First-principles data

We ran r2SCAN on the (112) Cd2SeS surface (P-4m2) and found that its ionisation energy is 6.09 eV.
We ran r2SCAN+rVV10 on the (110) surface of CuAuAs2Te2 (P21/c) and found that its ionisation energy is 5.07 eV.
When the (110) pyrochlore-type scandium disilicate surface is calculated with r2SCAN, the ionisation energy is 6.39 eV.
When the (0001) surface of Mg3H2O2 (R-3m) is calculated with r2SCAN+rVV10, the ionisation energy is 7.35 eV.
When the (010) Li3MgGeP3 surface (Cc) is calculated with r2SCAN, the ionisation energy is 4.09 eV.
When the (111) Ca6Sn2NH surface (Fm-3m) is calculated with r2SCAN, the ionisation energy is 3.54 eV.
When the (201) Sc2InS4 surface (C2/m) is calculated with r2SCAN, the ionisation energy is 6.39 eV.
We ran r2SCAN on the (001) surface of stannite Cu2CdGeSe4 (I-42m) and found that its ionisation energy is 4.98 eV.
We ran r2SCAN on the (010) surface of ZrTi4Sn3O16 (Pc) and found that its ionisation energy is 8.18 eV.
We ran r2SCAN+U on the (10-14) MgMnO2 surface (R-3m) and found that its ionisation energy is 3.94 eV.
We ran r2SCAN on the (100) Ba2ZnAs2 surface (Ibam) and found that its ionisation energy is 2.73 eV.
When the (001) surface of RbB2AsO6 (I-42d) is calculated with r2SCAN, the ionisation energy is 7.03 eV.